Calculated properties

* amorphous Al2O3 with 7.2 OH per nm², (benzene)(1,3-cyclohexadiene)ruthenium adsorbed, 1.11 nm² cell, gas at 10 Pa: transition-state theory on optB88-vdW//r2SCAN+rVV10 (remark: not checked against measurements; includes a surface proton's move; one patch of a glass that a learned potential made; the slab has a lower form) base-10 logarithm of the equilibrium fractional coverage of the intact adsorbate at 250 °C, without reactions -3.9
* a-SiO2 slab with 4.1 surface OH per nm², RuO4 adsorbed on a full inhibitor layer of butanoic acid (bound by nPrCOOH + OH* → C4H7O2* + H2O; 3.4 per nm²), at a gas pressure of 10 Pa, in a 1.45 nm² simulation cell: transition-state theory on r2SCAN+rVV10 (remark: not checked against measurements; one patch of a glass that a learned potential made; the slab has a lower form; with estimated vibrations) base-10 logarithm of the equilibrium fractional coverage of the intact adsorbate at 250 °C, without reactions -6.8
* bare tungsten(110), HfCl4 adsorbed on a full inhibitor layer of methanethiol (bound by MeSH → CH3S* + ½ H2; 8.1 per nm²), less one molecule per cell,, at a gas pressure of 10 Pa, in a 1.48 nm² simulation cell: transition-state theory on rev-vdW-DF2//r2SCAN+rVV10 (remark: not checked against measurements; the reference layer relaxed to a lower form; with estimated vibrations) base-10 logarithm of the equilibrium fractional coverage of the intact adsorbate at 250 °C, without reactions -10.0
* a-Si3N4 surface bearing 4.3 NH2 groups and 4.3 NH groups per nm², (cyclopentadienyl)trimethoxohafnium adsorbed on a full inhibitor layer of acetylacetone (enol) (bound by Hacac + NH2* → C5H7O2* + NH3; 3.4 per nm²), at a gas pressure of 10 Pa, in a 1.16 nm² simulation cell: transition-state theory on ωB97M-V//r2SCAN+rVV10 (remark: not checked against measurements; one patch of a glass that a learned potential made; the slab has a lower form; with estimated vibrations) base-10 logarithm of the equilibrium fractional coverage of the intact adsorbate at 250 °C, without reactions -6.4
* bare ruthenium(0001), bis(ethylcyclopentadienyl)ruthenium adsorbed on a full inhibitor layer of butanoic acid (bound by nPrCOOH → C4H7O2* + ½ H2; 6.3 per nm²), less one molecule per cell,, at a gas pressure of 10 Pa, in a 1.57 nm² simulation cell: transition-state theory on r2SCAN+rVV10 (remark: not checked against measurements; with estimated vibrations) base-10 logarithm of the equilibrium fractional coverage of the intact adsorbate at 250 °C, without reactions -10.2